First-principles data

## monoclinic HfO₂(1̄11) hydroxylated to 2.3 bridged and 2.3 terminal OH groups/nm², C atom (bonded to 2 H and O, and to O of the surface) of intact adsorbed HCHO, adsorbate coverage of 0.76 per nm²
r2SCAN+rVV10 results
remark: a bond of the surface opens
bond length C-H: 1.10 Å
bond length C-O: 1.36 Å
bond length C-O (to the surface): 1.45 Å
height above the adsorbate-free surface's top heavy atom: 0.4 Å

## Ru(0001), with a full layer of H in fcc hollows, C atom (bonded to 2 H, N and C) of intact adsorbed (3-aminopropyl)triethoxysilane, coverage 0.63 per nm²
r2SCAN+rVV10 results
remark: at best metastable, as a reacted form is lower
bond length C-H: 1.09 Å
bond length C-N: 1.48 Å
bond length C-C: 1.52 Å
height above the adsorbate-free surface's top heavy atom: 3.3 Å